Calculated properties

tetragonal SrTiO<sub>3</sub> (I4/mcm, #140), gold substitutional on titanium (AuTi), net charge +1 e | DFT-r2SCAN (remark: such values missed their lab check, which had only other elements) | Sr 3d ΔBE (initial state, defective minus perfect crystal, 8-atom average at 3.4 Å from the defect center): -0.01 eV | Ti 2p initial-state CLS (binding-energy scale, perfect-crystal reference) of one atom at a distance of 4.0 Å from the defect centre: 0.08 eV
gas-phase reaction Ru(C6H6) + Si(OH)4 → RuH(OSi(OH)3)(C6H6), second reactant: a molecular model of a silanol, in a model with no Si-H; surface modeled: silica | ωB97M-V//ωB97X-D3(BJ) (ωB97X-V for some structures) (remark: not checked against measurements; the new group bends back onto the metal, which a surface may not allow) | ΔH<sub>rxn</sub> at 298 K: -179.7 kJ mol⁻¹ | reaction Gibbs energy Δ<sub>r</sub>G at 100 °C and 1 bar: -108.6 kJ mol⁻¹ | reaction Gibbs energy Δ<sub>r</sub>G at 200 °C and 1 bar: -88.6 kJ mol⁻¹ | reaction Gibbs energy Δ<sub>r</sub>G at 300 °C and 1 bar: -68.5 kJ mol⁻¹ | reaction Gibbs energy Δ<sub>r</sub>G at 400 °C and 1 bar: -48.4 kJ mol⁻¹
rhombohedral AlF<sub>3</sub>, scandium substitutional on aluminum (ScAl) | G0W0@r2SCAN + r2SCAN relaxation energies (remark: less sure for a partly filled d or f shell; the host's gap may be too narrow; not converged with the cell's size; not checked against measurements) | (0/1−) defect level above the top of the valence band: 12.11 eV
bare (0001) face of hexagonal-phase La<sub>2</sub>O<sub>3</sub>, etch step *LaF + HF(g) → *LaF-F + H (on 1 O) (HF splitting its H-F bond; once the site has reacted with 1 HF), 1.20 nm² surface cell | r2SCAN+rVV10 (remark: charges from the smooth valence density) | total QTAIM charge of the gas-derived atoms with the reaction products adsorbed: -0.13 e